We ran r²SCAN+rVV10//rev-vdW-DF2 on an adlayer of atomic Ni on Ni/Si-terminated NiSi(111) (1.16 nm² cell) (remark: not checked against measurements; the surface itself rearranges; at best metastable in rev-vdW-DF2; lies above a mixture of thinner and denser layers in rev-vdW-DF2; may be far too high, as forms that rebuild the surface were set aside) and found that its average formation energy per adsorbed species at 15.5 per square nanometre, referred to solid nickel is 0.04 eV.

We ran optB88-vdW//rev-vdW-DF2 on an adlayer of IrCp on Ir(211) (in-plane cell area 1.82 nm²) (remark: not checked against measurements; a forced packing, past saturation) and found that its mean energy of formation per adsorbate from Ir(s), CH4(g) and H2(g) at 4.9 per nm² is 5.28 eV.

We ran rev-vdW-DF2 on an adsorbed layer of N,N'-dimethylacetamidinate (Me-amd) ligands on cobalt (0001) (1.33 nm² cell, Me-amd: N,N'-dimethylacetamidinate) (remark: not checked against measurements; a forced packing, past saturation) and found that its adlayer formation energy per adsorbate at 4.5 nm⁻², from CH4(g), NH3(g) and H2(g) is 4.18 eV.

We ran optB88-vdW//rev-vdW-DF2 on an adlayer of acac on Co/Si-terminated CoSi2(110) (1.21 nm² cell, acac: acetylacetonate) (remark: not checked against measurements; the surface itself rearranges; at best metastable in rev-vdW-DF2; a forced packing, past saturation) and found that its adlayer formation energy per adsorbate at 5.8 nm⁻², from CH4(g), H2O(g) and H2(g) is 5.21 eV.

When an adlayer of Cp on Si-terminated C54-TiSi2(111) (in-plane cell area 1.36 nm²) is calculated with RPBE//rev-vdW-DF2 (remark: not checked against measurements; the surface itself rearranges), the mean reaction energy per adsorbate for forming the adlayer from CH4(g) and H2(g), at 0.7 nm⁻² is 6.63 eV and the mean reaction energy per adsorbate for forming the adlayer from CH4(g) and H2(g), at 5.1 nm⁻² is 7.75 eV.

When an adsorbed CH3C layer on N-terminated ε-phase TaN(10-11) (in-plane cell area 1.12 nm²) is calculated with rev-vdW-DF2 (remark: not checked against measurements), the mean reaction energy per adsorbate for forming the adlayer from CH4(g) and H2(g), at 0.9 nm⁻² is 0.82 eV, the mean reaction energy per adsorbate for forming the adlayer from CH4(g) and H2(g), at 3.6 nm⁻² is 0.85 eV, the mean reaction energy per adsorbate for forming the adlayer from CH4(g) and H2(g), at 5.4 nm⁻² is 1.50 eV, the mean reaction energy per adsorbate for forming the adlayer from CH4(g) and H2(g), at 6.3 nm⁻² is 1.72 eV and the mean reaction energy per adsorbate for forming the adlayer from CH4(g) and H2(g), at 7.1 nm⁻² is 1.89 eV.

We ran rev-vdW-DF2 on I adatom overlayer on Al/Ni-terminated NiAl(110) (in-plane cell area 0.94 nm²) (remark: not checked against measurements) and found that its E_f per adsorbate at 1.1 nm⁻² (average, referenced to I2(g)) is -1.62 eV, its E_f per adsorbate at 2.1 nm⁻² (average, referenced to I2(g)) is -1.64 eV, its E_f per adsorbate at 3.2 nm⁻² (average, referenced to I2(g)) is -1.64 eV, its E_f per adsorbate at 4.3 nm⁻² (average, referenced to I2(g)) is -1.66 eV, its E_f per adsorbate at 5.3 nm⁻² (average, referenced to I2(g)) is -1.57 eV and its E_f per adsorbate at 6.4 nm⁻² (average, referenced to I2(g)) is -1.54 eV.

When Ru adlayer on the Al-terminated RuAl(100) surface (in-plane cell area 1.07 nm²) is calculated with r²SCAN+rVV10//rev-vdW-DF2 (remark: not checked against measurements; lies above a mixture of thinner and denser layers in rev-vdW-DF2; the program warned about an electronic state), the average formation energy per adsorbed species at 11.2 per square nanometre, referred to solid ruthenium is 0.96 eV and the average formation energy per adsorbed species at 13.0 per square nanometre, referred to solid ruthenium is 0.87 eV.